Relaxed structures from a DFT study of Li on Mg's site next to Na on Mg's site in MgO (Fm-3m)

They can include metastable forms and reference structures, such as a clean host or a free molecule. Learned potentials proposed many of the starting structures, and made any amorphous part.

A periodic cell (LiMg78NaO80, net moment 2 μB), relaxed in HSE06:
160
Lattice="4.2019 8.4039 -8.4039 8.4039 8.4039 4.2019 8.4039 -8.4039 4.2019" pbc="T T T"
Na 4.201 6.294 -6.295
O 6.4 6.316 -6.318
Mg 6.34 8.397 -6.317
O 8.408 12.608 -6.297
O 8.408 2.098 -4.2
Mg 10.526 2.093 -4.204
O 2.101 4.203 -4.204
Mg 4.201 4.212 -4.212
O 6.304 4.202 -4.202
Mg 8.405 4.203 -4.207
O 10.501 4.211 -4.203
Mg 6.288 6.298 -4.216
O 8.409 6.305 -4.195
Mg 10.503 6.303 -4.202
O 12.602 6.307 -4.202
O 6.289 8.4 -4.207
Mg 8.404 8.398 -4.203
O 10.504 8.401 -4.203
Mg 12.605 8.393 -4.199
O 8.401 10.503 -4.207
Mg 10.496 10.492 -4.196
O 10.516 12.609 -4.197
O 4.2 6.303 -4.083
Mg 12.607 12.491 -4.143
Mg 12.604 2.188 -2.164
Mg 6.298 0.007 -2.099
O 8.386 0.016 -2.097
Mg 10.465 -0.006 -2.112
O 2.098 2.102 -2.099
Mg 4.196 2.102 -2.097
O 6.303 2.106 -2.096
Mg 8.399 2.108 -2.107
O 10.498 2.111 -2.104
O 14.709 2.109 -2.107
O 4.202 4.188 -2.083
Mg 6.297 4.205 -2.103
O 8.401 4.202 -2.102
Mg 10.494 4.211 -2.109
O 12.602 4.223 -2.096
Mg 14.714 4.21 -2.105
O 6.31 6.303 -2.088
Mg 8.399 6.304 -2.109
O 10.504 6.305 -2.1
Mg 12.605 6.309 -2.102
O 14.705 6.305 -2.1
Mg 6.308 8.399 -2.09
O 8.398 8.406 -2.107
Mg 10.501 8.403 -2.101
O 12.606 8.396 -2.098
Mg 14.709 8.402 -2.095
O 16.816 8.403 -2.093
Mg 8.402 10.51 -2.105
O 10.493 10.492 -2.105
Mg 12.605 10.474 -2.079
O 14.719 10.49 -2.099
Mg 16.812 10.505 -2.093
O 12.607 12.486 -2.102
Mg 10.517 12.618 -2.097
Mg 14.695 12.617 -2.095
O 12.604 0.158 -2.018
Mg 6.305 -2.103 -0.002
O 8.394 -2.098 0.003
Mg 10.516 -2.106 -0.014
O 2.086 -0.017 0.017
Mg 4.212 0.002 0.001
O 6.306 0.005 0.002
Mg 8.4 -0.006 -0.001
O 10.512 -0.002 -0.002
Mg 2.077 2.093 -0.002
O 4.199 2.097 0.006
Mg 6.303 2.106 0.003
O 8.407 2.113 0.014
Mg 10.502 2.095 -0.01
O 12.602 2.053 -0.042
Mg 14.706 2.091 -0.014
Mg 4.199 4.195 0.005
O 6.312 4.203 0.012
Mg 8.404 4.208 -0.016
O 10.504 4.199 0.004
Mg 12.603 4.217 -0.005
O 14.694 4.194 -0.004
Mg 16.802 4.201 0.004
Mg 6.298 6.307 -0.003
O 8.408 6.3 -0.017
Mg 10.512 6.311 -0.007
O 12.606 6.304 0.001
Mg 14.703 6.305 -0.002
O 16.789 6.302 -0.012
Mg 18.871 6.316 0.009
Mg 8.406 8.424 -0.017
O 10.507 8.404 -0.007
Mg 12.6 8.405 0.01
O 14.702 8.403 0.004
Mg 16.796 8.407 0.001
O 18.924 8.389 0.019
Mg 10.505 10.506 -0.002
O 12.605 10.492 0.016
Mg 14.702 10.507 0
Mg 12.603 -0.058 0.113
Mg 8.406 6.367 2.017
O 8.405 8.421 2.038
Mg 6.305 -4.205 2.101
O 8.403 -4.193 2.088
Mg 10.506 -4.2 2.101
Mg 4.22 -2.105 2.105
O 6.304 -2.099 2.1
Mg 8.404 -2.102 2.094
O 10.493 -2.099 2.114
Mg 12.603 -2.121 2.131
O 4.22 0.013 2.101
Mg 6.305 0 2.101
O 8.405 -0.002 2.097
Mg 10.497 -0.01 2.115
O 12.602 0.01 2.136
Mg 4.205 2.106 2.098
O 6.314 2.111 2.106
Mg 8.406 2.081 2.104
O 10.505 2.103 2.1
Mg 12.604 2.097 2.123
O 14.695 2.096 2.091
Mg 6.303 4.216 2.113
Mg 10.507 4.212 2.109
O 12.601 4.188 2.09
Mg 14.704 4.196 2.098
O 16.795 4.194 2.093
O 6.302 6.31 2.097
O 10.511 6.307 2.094
Mg 12.608 6.308 2.098
O 14.701 6.302 2.097
Mg 16.788 6.3 2.102
O 18.81 6.317 2.087
Mg 10.482 8.409 2.112
O 12.6 8.404 2.111
O 8.408 4.243 2.15
O 8.405 6.219 4.046
O 8.403 -6.236 4.187
Mg 8.403 -4.182 4.182
O 10.508 -4.194 4.206
Mg 10.503 -2.102 4.205
O 12.606 -2.103 4.211
O 10.507 -0.004 4.208
Mg 12.612 -0.001 4.217
O 14.705 0.003 4.199
O 8.407 2.065 4.192
Mg 10.515 2.087 4.214
O 12.605 2.103 4.207
Mg 14.709 2.1 4.205
O 16.805 2.112 4.19
O 10.497 4.202 4.205
Mg 12.61 4.2 4.211
O 14.703 4.199 4.197
Mg 16.808 4.205 4.195
Mg 10.543 6.314 4.209
O 12.623 6.299 4.188
Mg 12.606 -2.097 6.302
Mg 14.732 0.004 6.316
O 14.708 2.1 6.304
Mg 16.809 2.107 6.299
O 12.614 4.193 6.302
Li 16.808 0.217 8.191

A periodic cell (LiMg78NaO80, charge -1, net moment 1 μB), relaxed in HSE06:
160
Lattice="4.2019 8.4039 -8.4039 8.4039 8.4039 4.2019 8.4039 -8.4039 4.2019" pbc="T T T"
Mg 4.192 6.322 -6.26
O 6.309 6.307 -6.297
Mg 8.409 6.31 -6.295
Mg 6.273 8.41 -6.332
O 8.411 8.402 -6.298
Li 12.579 0.192 -4.203
O 8.388 2.12 -4.207
Mg 10.526 2.103 -4.204
O 2.102 4.19 -4.189
Mg 4.194 4.2 -4.195
O 6.298 4.206 -4.204
Mg 8.402 4.2 -4.204
O 10.497 4.214 -4.205
O 4.215 6.297 -4.176
Mg 6.303 6.31 -4.197
O 8.402 6.303 -4.201
Mg 10.504 6.301 -4.202
O 6.301 8.404 -4.196
Mg 8.391 8.403 -4.206
O 10.503 8.395 -4.201
O 8.388 10.491 -4.201
Mg 10.483 10.474 -4.202
O 10.504 12.482 -4.202
Mg 12.541 12.498 -4.201
Mg 10.538 -0.018 -2.155
O 8.403 0 -2.1
O 12.61 -0.013 -2.067
O 2.102 2.101 -2.1
Mg 4.2 2.098 -2.097
O 6.305 2.1 -2.104
Mg 8.414 2.094 -2.112
O 10.506 2.116 -2.091
Mg 12.602 2.081 -2.127
O 14.706 2.103 -2.1
O 4.203 4.199 -2.1
Mg 6.303 4.198 -2.102
O 8.404 4.202 -2.105
Mg 10.508 4.2 -2.103
O 12.603 4.21 -2.096
Mg 14.705 4.202 -2.1
O 6.306 6.303 -2.102
Mg 8.406 6.302 -2.103
O 10.508 6.304 -2.104
Mg 12.607 6.301 -2.102
O 14.695 6.303 -2.113
Mg 16.829 6.305 -2.082
O 8.403 8.403 -2.103
Mg 10.502 8.401 -2.096
O 12.605 8.4 -2.1
Mg 14.711 8.397 -2.095
Mg 8.404 10.507 -2.102
O 10.505 10.489 -2.09
Mg 12.598 10.492 -2.089
O 14.701 10.513 -2.111
Mg 16.814 10.502 -2.094
Mg 10.501 12.62 -2.111
O 12.602 12.603 -2.105
Mg 14.694 12.62 -2.097
Mg 6.313 -2.098 -0.006
O 8.396 -2.101 0.007
Mg 10.502 -2.098 0.015
O 2.167 0.012 0.001
Mg 4.217 0.02 -0.001
O 6.308 0.001 -0.003
Mg 8.416 -0.004 -0.012
O 10.504 0.011 0.019
Mg 12.601 0.004 0.002
Mg 2.082 2.084 0.001
O 4.211 2.11 0
Mg 6.306 2.104 -0.003
O 8.407 2.102 -0.001
Mg 10.507 2.097 -0.007
O 12.602 2.104 0.006
Mg 14.702 2.1 -0.004
Mg 4.204 4.202 0.003
O 6.307 4.191 -0.013
Mg 8.4 4.2 -0.007
O 10.502 4.205 0.004
Mg 12.603 4.196 -0.004
O 14.691 4.189 0.002
Mg 16.821 4.217 -0.001
Mg 6.302 6.307 -0.014
O 8.42 6.297 -0.024
Mg 10.508 6.309 -0.002
O 12.603 6.302 0
Mg 14.695 6.301 -0.003
O 16.695 6.297 -0.002
Na 18.91 6.309 -0.001
Mg 8.4 8.408 0
O 10.509 8.403 -0.001
Mg 12.602 8.407 0.007
O 14.694 8.417 -0.005
Mg 16.828 8.387 -0.003
O 18.879 8.51 -0.002
Mg 10.498 10.502 0.006
O 12.606 10.507 0
Mg 14.709 10.504 -0.001
O 6.32 6.297 1.994
Mg 6.309 -4.202 2.1
O 8.404 -4.193 2.096
Mg 10.502 -4.209 2.107
O 6.302 -2.1 2.102
Mg 8.404 -2.103 2.099
O 10.504 -2.1 2.105
Mg 12.606 -2.102 2.106
Mg 6.304 -0.002 2.096
O 8.404 -0.004 2.101
Mg 10.506 0 2.102
O 12.603 0.006 2.107
Mg 14.705 0.007 2.102
Mg 4.2 2.101 2.1
O 6.305 2.086 2.09
Mg 8.398 2.088 2.089
O 10.499 2.111 2.113
Mg 12.603 2.106 2.102
O 14.702 2.107 2.104
O 4.202 4.2 2.101
Mg 6.299 4.217 2.111
O 8.4 4.2 2.106
Mg 10.492 4.216 2.098
O 12.594 4.206 2.111
Mg 14.711 4.207 2.096
O 16.808 4.2 2.102
Mg 8.395 6.323 2.059
O 10.512 6.307 2.098
Mg 12.612 6.311 2.095
O 14.696 6.302 2.11
Mg 16.83 6.306 2.079
O 8.408 8.391 2.067
Mg 10.476 8.409 2.132
O 12.613 8.406 2.097
Mg 14.713 8.402 2.093
O 18.926 6.297 2.207
O 8.414 -6.234 4.201
Mg 8.408 -4.198 4.202
O 10.513 -4.195 4.202
O 8.402 -2.099 4.199
Mg 10.512 -2.104 4.205
O 12.6 -2.101 4.192
Mg 8.405 -0.012 4.203
O 10.507 -0.003 4.202
Mg 12.616 -0.004 4.211
O 14.703 0.014 4.186
O 8.412 2.066 4.202
Mg 10.501 2.08 4.205
O 12.588 2.119 4.203
Mg 14.712 2.099 4.208
O 16.807 2.104 4.2
Mg 12.623 4.211 4.203
O 14.707 4.204 4.199
Mg 16.813 4.202 4.204
O 10.451 4.25 4.203
O 8.562 6.191 4.202
O 12.624 6.301 4.205
Mg 10.586 6.381 4.203
O 12.602 0.003 6.296
O 14.705 2.118 6.289
Mg 16.804 2.081 6.328
O 12.596 4.209 6.293
Mg 14.739 -0.017 6.354

A periodic cell (LiMg78NaO80, charge -2), relaxed in HSE06:
160
Lattice="4.2019 8.4039 -8.4039 8.4039 8.4039 4.2019 8.4039 -8.4039 4.2019" pbc="T T T"
Mg 4.183 6.335 -6.362
O 6.32 6.302 -6.287
Mg 6.267 8.4 -6.34
O 8.413 8.403 -6.296
O 8.38 2.127 -4.202
Mg 10.534 2.095 -4.202
O 2.099 4.19 -4.188
Mg 4.195 4.212 -4.208
O 6.299 4.206 -4.201
Mg 8.402 4.201 -4.203
O 10.498 4.217 -4.202
O 4.211 6.299 -4.181
Mg 6.293 6.308 -4.209
O 8.405 6.304 -4.198
Mg 10.502 6.303 -4.202
O 6.305 8.404 -4.195
Mg 8.393 8.405 -4.208
O 10.506 8.4 -4.2
O 8.391 10.492 -4.202
Mg 10.503 10.493 -4.203
O 10.5 12.49 -4.202
Mg 12.592 12.624 -4.202
Mg 10.536 -0.017 -2.161
O 8.393 0.003 -2.094
O 2.102 2.101 -2.1
Mg 4.196 2.098 -2.096
O 6.301 2.102 -2.101
Mg 8.413 2.097 -2.11
O 10.502 2.12 -2.087
Mg 12.6 2.067 -2.138
O 14.708 2.103 -2.101
O 4.201 4.2 -2.101
Mg 6.302 4.2 -2.102
O 8.404 4.205 -2.102
Mg 10.508 4.2 -2.1
O 12.604 4.213 -2.096
Mg 14.705 4.201 -2.102
O 6.305 6.303 -2.103
Mg 8.405 6.303 -2.1
O 10.508 6.305 -2.104
Mg 12.605 6.303 -2.101
O 14.693 6.305 -2.115
Mg 16.831 6.308 -2.08
O 8.406 8.403 -2.104
Mg 10.503 8.405 -2.095
O 12.605 8.403 -2.102
Mg 14.71 8.402 -2.097
Mg 8.407 10.509 -2.104
O 10.504 10.491 -2.09
Mg 12.601 10.51 -2.102
O 14.705 10.505 -2.101
Mg 16.816 10.501 -2.092
Mg 10.509 12.629 -2.121
O 12.607 12.596 -2.092
Mg 14.701 12.615 -2.109
O 12.606 0.002 -2.046
Mg 6.305 -2.102 -0.005
O 8.39 -2.1 0.012
Mg 10.509 -2.096 0.008
O 2.176 0.009 0.001
Mg 4.204 0.005 0
O 6.304 0.001 -0.001
Mg 8.413 -0.002 -0.01
O 10.497 0.012 0.021
Mg 12.599 -0.004 -0.007
Mg 2.068 2.068 0.002
O 4.21 2.11 0
Mg 6.305 2.106 0
O 8.403 2.102 -0.001
Mg 10.508 2.097 -0.006
O 12.604 2.105 0.006
Mg 14.702 2.099 -0.008
Mg 4.203 4.202 0.004
O 6.304 4.192 -0.014
Mg 8.402 4.211 0.007
O 10.506 4.204 0.002
Mg 12.603 4.194 -0.004
O 14.693 4.19 -0.001
Mg 16.827 4.222 -0.002
Mg 6.31 6.308 -0.008
O 8.418 6.299 -0.02
Mg 10.498 6.307 0.01
O 12.604 6.304 -0.002
Mg 14.693 6.302 -0.001
O 16.691 6.299 -0.001
Na 18.932 6.327 0
Mg 8.399 8.401 0.008
O 10.512 8.404 -0.003
Mg 12.599 8.409 0.007
O 14.691 8.417 -0.002
Mg 16.825 8.391 0
Li 20.972 8.368 0.001
O 18.843 8.526 0
Mg 10.498 10.503 0.006
O 12.604 10.508 0.002
Mg 14.706 10.508 -0.001
O 6.3 6.3 1.988
O 8.405 8.406 2.047
O 4.204 -4.199 2.102
Mg 6.307 -4.205 2.101
O 8.403 -4.191 2.097
Mg 10.5 -4.21 2.106
Mg 4.197 -2.097 2.1
O 6.301 -2.099 2.103
Mg 8.402 -2.101 2.098
O 10.501 -2.099 2.104
Mg 12.606 -2.101 2.101
Mg 6.302 0.001 2.097
O 8.402 0 2.103
Mg 10.506 0.005 2.101
O 12.605 0.003 2.102
Mg 14.706 0.005 2.099
Mg 4.2 2.1 2.1
O 6.304 2.088 2.09
Mg 8.402 2.106 2.102
O 10.506 2.102 2.102
Mg 12.606 2.103 2.1
O 14.706 2.105 2.1
O 4.2 4.2 2.099
Mg 6.307 4.225 2.121
O 8.406 4.192 2.093
Mg 10.499 4.211 2.11
O 12.607 4.201 2.1
Mg 14.709 4.205 2.096
O 16.805 4.201 2.102
O 10.523 6.302 2.089
Mg 12.602 6.307 2.105
O 14.693 6.302 2.111
Mg 16.83 6.308 2.079
Mg 10.47 8.4 2.14
O 12.614 8.407 2.096
Mg 14.709 8.402 2.096
Mg 8.386 6.335 2.161
O 18.905 6.3 2.215
O 8.412 -6.227 4.202
Mg 8.408 -4.199 4.202
O 10.513 -4.193 4.201
O 8.402 -2.096 4.199
Mg 10.511 -2.101 4.204
O 12.596 -2.1 4.188
Mg 8.408 0.001 4.202
O 10.506 0 4.2
Mg 12.618 -0.002 4.21
O 14.703 0.012 4.181
O 8.416 2.085 4.202
Mg 10.508 2.104 4.204
O 12.609 2.099 4.201
Mg 14.713 2.095 4.208
O 16.808 2.107 4.196
O 10.53 4.179 4.203
Mg 12.605 4.201 4.203
O 14.706 4.202 4.199
Mg 16.813 4.201 4.204
O 8.524 6.239 4.203
Mg 10.498 6.333 4.203
O 12.617 6.297 4.205
O 12.596 0.003 6.294
O 14.705 2.12 6.289
Mg 16.802 2.067 6.341
Mg 14.739 -0.017 6.363

A periodic cell (LiMg78NaO80, net moment 2 μB), relaxed in DD-r2SCAN (33.3% exact exchange):
160
Lattice="4.1658 8.3316 -8.3316 8.3316 8.3316 4.1658 8.3316 -8.3316 4.1658" pbc="T T T"
O 6.346 6.262 -6.263
Mg 6.302 8.322 -6.266
Na 4.165 6.231 -6.231
O 8.337 12.499 -6.242
O 8.335 2.081 -4.164
Mg 10.435 2.073 -4.167
O 2.084 4.168 -4.169
Mg 4.165 4.176 -4.176
O 6.248 4.166 -4.166
Mg 8.332 4.166 -4.171
O 10.411 4.174 -4.166
Mg 6.234 6.244 -4.181
Mg 10.413 6.249 -4.165
O 8.336 6.251 -4.158
O 6.228 8.328 -4.177
Mg 8.333 8.326 -4.166
O 10.414 8.328 -4.167
Mg 12.496 8.32 -4.164
O 8.328 10.413 -4.171
Mg 10.405 10.399 -4.161
O 10.433 12.506 -4.162
O 4.164 6.255 -4.05
Mg 12.499 12.364 -4.116
Mg 6.243 0.006 -2.082
O 8.311 0.015 -2.081
Mg 10.36 -0.009 -2.099
O 2.08 2.084 -2.082
Mg 4.16 2.084 -2.08
O 6.248 2.087 -2.079
Mg 8.326 2.091 -2.088
O 10.411 2.089 -2.086
O 14.58 2.088 -2.088
Mg 12.496 2.177 -2.136
O 4.166 4.154 -2.067
Mg 6.244 4.169 -2.084
O 8.329 4.165 -2.083
Mg 10.403 4.175 -2.09
O 12.494 4.189 -2.079
Mg 14.588 4.174 -2.086
Mg 8.327 6.248 -2.09
O 6.255 6.25 -2.071
O 10.413 6.25 -2.082
Mg 12.497 6.254 -2.083
O 14.579 6.25 -2.083
Mg 6.255 8.328 -2.07
O 8.326 8.334 -2.09
Mg 10.411 8.33 -2.083
O 12.497 8.323 -2.079
Mg 14.583 8.329 -2.078
O 16.671 8.331 -2.076
Mg 8.33 10.419 -2.087
O 10.404 10.402 -2.088
Mg 12.497 10.382 -2.062
O 14.591 10.401 -2.082
Mg 16.667 10.415 -2.076
O 12.498 12.381 -2.09
Mg 10.427 12.511 -2.08
Mg 14.569 12.51 -2.078
O 12.496 0.141 -2.032
Mg 6.251 -2.084 -0.001
O 8.323 -2.079 0.003
Mg 10.426 -2.087 -0.015
O 2.066 -0.017 0.018
Mg 4.175 0.004 -0.002
O 6.251 0.005 0.001
Mg 8.327 -0.004 -0.001
O 10.43 -0.001 -0.009
O 12.494 2.039 -0.035
Mg 2.061 2.073 -0.001
O 4.163 2.079 0.005
Mg 6.249 2.087 0.001
O 8.336 2.09 0.008
Mg 10.417 2.077 -0.01
Mg 14.575 2.075 -0.013
Mg 4.164 4.158 0.005
O 6.256 4.167 0.01
Mg 8.332 4.167 -0.008
O 10.414 4.163 0.003
Mg 12.494 4.173 0
O 14.569 4.159 -0.003
Mg 16.657 4.164 0.003
O 8.335 6.245 -0.019
O 12.497 6.248 0.002
Mg 14.575 6.25 -0.002
O 16.642 6.247 -0.011
Mg 6.244 6.251 -0.003
Mg 10.422 6.255 -0.008
Mg 18.693 6.266 0.012
O 10.416 8.331 -0.006
Mg 12.492 8.332 0.01
O 14.575 8.331 0.003
Mg 16.653 8.337 -0.001
O 18.763 8.316 0.019
Mg 8.334 8.35 -0.017
Mg 10.415 10.416 -0.002
O 12.496 10.403 0.014
Mg 14.576 10.417 0
Mg 12.495 -0.049 0.132
Mg 8.334 6.302 1.992
O 8.333 8.345 2.021
Mg 6.252 -4.169 2.083
O 8.331 -4.157 2.071
Mg 10.416 -4.164 2.083
Mg 4.187 -2.088 2.088
O 6.252 -2.082 2.082
Mg 8.333 -2.084 2.076
O 10.404 -2.08 2.095
Mg 12.495 -2.103 2.115
O 4.186 0.013 2.084
Mg 6.253 0.001 2.083
O 8.334 -0.002 2.078
Mg 10.405 -0.008 2.099
O 12.494 0.01 2.123
Mg 4.171 2.089 2.08
O 6.258 2.091 2.087
Mg 8.334 2.07 2.08
O 10.415 2.083 2.083
Mg 12.495 2.085 2.098
O 14.57 2.078 2.075
Mg 6.254 4.178 2.092
O 8.335 4.2 2.128
Mg 10.411 4.175 2.09
O 12.492 4.157 2.077
Mg 14.577 4.16 2.081
O 16.652 4.158 2.075
O 14.575 6.247 2.079
Mg 16.641 6.245 2.085
O 6.251 6.254 2.082
O 10.417 6.252 2.079
Mg 12.5 6.252 2.079
O 18.648 6.263 2.069
Mg 10.393 8.335 2.096
O 12.492 8.331 2.091
O 8.333 6.198 4.027
Mg 8.331 -4.146 4.148
O 8.331 -6.183 4.154
O 10.418 -4.159 4.17
O 8.329 -2.079 4.165
Mg 10.413 -2.084 4.169
O 12.498 -2.086 4.176
O 10.416 -0.005 4.173
Mg 12.504 0 4.183
O 14.58 0.002 4.164
O 8.334 2.042 4.156
Mg 10.426 2.067 4.176
O 12.496 2.087 4.17
Mg 14.582 2.082 4.168
O 16.661 2.094 4.154
O 10.398 4.173 4.168
Mg 12.503 4.164 4.173
O 14.579 4.163 4.162
Mg 16.665 4.17 4.159
O 12.517 6.246 4.154
Mg 10.468 6.265 4.176
Mg 12.497 -2.08 6.247
O 14.583 2.082 6.25
Mg 16.665 2.091 6.242
O 12.506 4.158 6.247
Mg 14.605 0.003 6.264
Li 16.664 0.235 8.1

A periodic cell (LiMg78NaO80, charge -1, net moment 1 μB), relaxed in DD-r2SCAN (33.3% exact exchange):
160
Lattice="4.1658 8.3316 -8.3316 8.3316 8.3316 4.1658 8.3316 -8.3316 4.1658" pbc="T T T"
Mg 6.218 8.337 -6.278
Mg 4.153 6.27 -6.189
O 6.251 6.252 -6.245
Mg 8.337 6.255 -6.24
O 8.338 8.33 -6.244
Mg 8.329 10.414 -6.249
Li 12.467 0.206 -4.166
O 8.315 2.101 -4.17
Mg 10.434 2.084 -4.167
O 2.084 4.154 -4.153
Mg 4.158 4.163 -4.158
O 6.242 4.17 -4.169
Mg 8.329 4.163 -4.168
O 10.406 4.178 -4.168
O 8.329 6.248 -4.165
Mg 10.413 6.246 -4.165
Mg 6.249 6.255 -4.16
O 6.247 8.331 -4.16
Mg 8.319 8.331 -4.17
O 10.412 8.322 -4.165
O 8.317 10.401 -4.165
Mg 10.393 10.382 -4.166
O 10.417 12.377 -4.165
Mg 12.438 12.376 -4.165
O 4.177 6.243 -4.138
O 8.331 0 -2.08
Mg 10.447 -0.017 -2.137
O 2.084 2.083 -2.082
Mg 4.163 2.08 -2.079
O 6.25 2.082 -2.085
Mg 8.341 2.076 -2.093
O 10.415 2.098 -2.072
Mg 12.493 2.063 -2.107
O 14.579 2.085 -2.082
O 4.167 4.163 -2.081
Mg 6.248 4.161 -2.084
O 8.331 4.166 -2.087
Mg 10.417 4.163 -2.084
O 12.494 4.174 -2.077
Mg 14.579 4.166 -2.082
O 6.251 6.249 -2.084
Mg 8.334 6.248 -2.086
O 10.417 6.249 -2.086
Mg 12.499 6.246 -2.083
O 14.568 6.249 -2.094
Mg 16.684 6.252 -2.064
O 8.331 8.331 -2.086
Mg 10.412 8.328 -2.077
O 12.496 8.327 -2.081
Mg 14.585 8.325 -2.077
Mg 8.331 10.417 -2.084
O 10.415 10.4 -2.072
Mg 12.491 10.4 -2.07
O 14.574 10.422 -2.091
Mg 16.67 10.411 -2.075
Mg 10.41 12.512 -2.093
O 12.494 12.499 -2.092
Mg 14.569 12.51 -2.084
O 12.501 -0.014 -2.048
Mg 6.258 -2.082 -0.005
O 8.324 -2.083 0.008
Mg 10.41 -2.08 0.017
O 2.146 0.009 0.001
Mg 4.182 0.02 0
O 6.254 0.001 -0.002
Mg 8.343 -0.004 -0.012
O 10.413 0.011 0.019
Mg 12.491 0.006 0.003
Mg 2.064 2.066 0.002
O 4.174 2.091 0.001
Mg 6.252 2.086 -0.003
O 8.334 2.084 0
Mg 10.416 2.079 -0.006
O 12.493 2.086 0.007
Mg 14.575 2.082 -0.004
Mg 4.167 4.166 0.004
O 6.253 4.156 -0.012
Mg 8.328 4.163 -0.007
O 10.411 4.169 0.006
Mg 12.494 4.16 -0.002
O 14.565 4.154 0.002
Mg 16.675 4.181 -0.001
O 8.346 6.243 -0.026
O 12.493 6.248 0.001
Mg 14.568 6.248 -0.002
O 16.553 6.243 -0.001
Mg 6.246 6.253 -0.015
Mg 10.419 6.254 -0.002
Na 18.739 6.254 0
Mg 8.327 8.338 -0.001
O 10.418 8.33 -0.001
Mg 12.493 8.334 0.008
O 14.567 8.344 -0.003
Mg 16.685 8.316 -0.002
O 18.719 8.434 -0.001
Mg 10.408 10.412 0.006
O 12.497 10.417 0.001
Mg 14.582 10.414 -0.001
O 6.266 6.243 1.979
Mg 8.32 6.27 2.025
O 8.336 8.318 2.05
Mg 6.253 -4.167 2.082
O 8.332 -4.158 2.079
Mg 10.411 -4.172 2.09
O 6.248 -2.082 2.084
Mg 8.331 -2.085 2.082
O 10.413 -2.083 2.088
Mg 12.497 -2.084 2.089
Mg 6.25 -0.003 2.078
O 8.332 -0.004 2.083
Mg 10.416 0.001 2.085
O 12.495 0.005 2.089
Mg 14.578 0.006 2.084
O 6.251 2.068 2.073
Mg 8.327 2.069 2.071
O 10.409 2.092 2.094
Mg 12.495 2.088 2.085
O 14.576 2.088 2.085
O 4.166 4.164 2.083
Mg 6.245 4.181 2.095
O 8.328 4.168 2.094
Mg 10.403 4.179 2.086
O 12.487 4.17 2.092
Mg 14.583 4.17 2.079
O 16.663 4.164 2.085
O 14.57 6.248 2.091
O 10.417 6.252 2.084
Mg 12.504 6.255 2.077
Mg 16.685 6.252 2.062
Mg 10.384 8.336 2.115
O 12.503 8.333 2.08
Mg 14.587 8.329 2.075
O 18.764 6.242 2.188
O 8.341 -6.179 4.166
Mg 8.335 -4.161 4.166
O 10.423 -4.159 4.167
O 8.33 -2.081 4.164
Mg 10.421 -2.085 4.17
O 12.492 -2.083 4.157
Mg 8.333 -0.012 4.167
O 10.416 -0.002 4.166
Mg 12.508 -0.003 4.176
O 14.577 0.012 4.151
O 8.339 2.045 4.167
Mg 10.415 2.07 4.169
O 12.483 2.097 4.167
Mg 14.584 2.081 4.172
O 16.663 2.086 4.164
O 10.362 4.211 4.167
Mg 12.506 4.17 4.167
O 14.58 4.167 4.164
Mg 16.667 4.165 4.168
O 8.474 6.158 4.167
O 12.518 6.247 4.169
Mg 10.504 6.32 4.168
O 12.493 0.003 6.243
O 14.579 2.099 6.236
O 12.489 4.173 6.24
Mg 14.612 -0.017 6.302
Mg 16.659 2.063 6.273
